{"formula": "Ir7In", "sg": "Fm-3m", "case": "(211) surface", "xc": "r2SCAN", "surface energy σ [J m-2]": 2.41}
{"formula": "RuSi15C16 (010)", "sg": "Cm", "xc": "r2SCAN", "surface energy σ [J m-2]": 2.62}
{"formula": "LuRh2Tl (331)", "sg": "Fm-3m", "xc": "r2SCAN", "surface energy σ [J m-2]": 1.49}
{"formula": "Zr6RuO (010)", "sg": "Pmc2_1", "xc": "r2SCAN", "surface energy σ [J m-2]": 1.86}
{"formula": "W7Mo", "sg": "R-3m", "case": "(0001) surface", "xc": "r2SCAN", "surface energy σ [J m-2]": 3.71}
{"formula": "SrAu2P4 (117)", "sg": "Fddd", "xc": "r2SCAN", "surface energy σ [J m-2]": 0.57}
{"formula": "Cu2SBr (213)", "sg": "I-42d", "xc": "r2SCAN+rVV10", "surface energy σ [J m-2]": 0.51}
{"formula": "GaSnS3 (2-1-12)", "sg": "P-31m", "xc": "r2SCAN+rVV10", "remark": "perhaps lowered by a distortion", "surface energy σ [J m-2]": 0.18}
{"formula": "SrAuO2 (110)", "sg": "C2/m", "xc": "r2SCAN", "surface energy σ [J m-2]": 0.80}
{"formula": "L10 MnGa (101)", "sg": "P4/mmm", "xc": "r2SCAN", "surface energy σ [J m-2]": 1.14}
{"formula": "beta-InSe (0001)", "sg": "P6_3/mmc", "xc": "LDA", "surface energy σ [J m-2]": 0.08}
{"formula": "Pt2Tl3 (10-11)", "sg": "R-3c", "xc": "r2SCAN", "surface energy σ [J m-2]": 0.65}
{"formula": "SbTe2F6 (011)", "sg": "P-1", "xc": "r2SCAN+rVV10", "surface energy σ [J m-2]": 0.16}
{"formula": "BiMg7Ta16O48 (113)", "sg": "Fmmm", "xc": "r2SCAN", "surface energy σ [J m-2]": 1.42}
{"formula": "HgIn2S4 thiospinel (100)", "xc": "r2SCAN", "surface energy σ [J m-2]": 0.42}
{"formula": "CaCu5-type YFe5 (11-20)", "sg": "P6/mmm", "xc": "r2SCAN", "surface energy σ [J m-2]": 2.01}